Within rev-vdW-DF2, B absorbed interstitially beneath the Si-terminated (101̄1) surface of hexagonal MoSi₂ (most stable subsurface site at depths of 2.15 to 4.3 Å, 1.4 B per nm²) (remark: this method missed its lab check on pure metals) is found to have a reaction energy ΔE for BH₃(g) → absorbed B + 3/2 H₂(g) (ΔE < 0 exothermic) of 0.29 eV and an energy relative to the adsorbed state B* of 1.17 eV.

Within rev-vdW-DF2, Ru(101̄1) with subsurface interstitial Cl (most stable subsurface site at depths of 2.15 to 4.3 Å, 1.5 Cl per nm²) (remark: this method missed its lab check on pure metals; metastable, as a structure with a displaced host atom lies over 1 eV lower) is found to have an absorption energy E_abs of Cl referenced to HCl(g) − 1/2 H₂(g) (negative when exothermic) of 6.97 eV and an energy relative to the adsorbed state Cl* of 8.83 eV.

Within BEEF-vdW on rescaled rev-vdW-DF2 geometries, a subsurface F interstitial at the Rh(211) stepped surface (F areal density 1.4 nm⁻², energetically preferred site in the top 2.15 Å of the solid) (remark: the same calculation in rev-vdW-DF2 missed its lab check on pure metals; a host atom moved far off its site) is found to have an absorption energy E_abs of F referenced to HF(g) − 1/2 H₂(g) (negative when exothermic) of 3.55 eV and an energy relative to the adsorbed state F* of 4.01 eV.

Within RPBE on rescaled rev-vdW-DF2 geometries, subsurface Cl_i at the Si-terminated C49-TiSi₂(021) surface (axes a < c < b, 1.2 Cl atoms/nm², most stable site up to 2.37 Å deep) (remark: the same calculation in rev-vdW-DF2 missed its lab check on pure metals; the real surface would probably be partly covered by its own adatoms; metastable, as a structure with a displaced host atom lies over 1 eV lower) is found to have an absorption energy E_abs of Cl referenced to HCl(g) − 1/2 H₂(g) (negative when exothermic) of 5.69 eV and an energy relative to the adsorbed state Cl* of 6.66 eV.